Simulation summary

formula & system & theory & remark & result \\
\hline
cubic diamond (C) & $\mathrm{Ni_{C}}$, charge -2, spin 1, about C3v symmetry, nucleus: C with 3 C at 1.48 Å and 1 Ni at 1.77 Å, 1.77 Å from the atom with the most spin & r2SCAN on HSE06 geometries & in a test radical the isotropic part was over 25% off the all-electron value & isotropic ¹³C hyperfine coupling a -4.93 MHz; axial ¹³C hyperfine coupling b (A∥ = a + 2b) 0.82 MHz \\
4H-SiC & $\mathrm{Mo_{Si}}$, 4H polytype, charge 0, spin 1, on the quasi-cubic site of Si, about C3v symmetry, nucleus: C with 3 Si at 1.86 to 1.87 Å and 1 Mo at 2.02 Å, 2.02 Å from the atom with the most spin, mean of 3 alike & PBEsol on HSE06 geometries & - & isotropic ¹³C hyperfine coupling a -9.53 MHz; axial ¹³C hyperfine coupling b (A∥ = a + 2b) 0.58 MHz; net spin on the atom (in its Voronoi cell) 0.049 electrons \\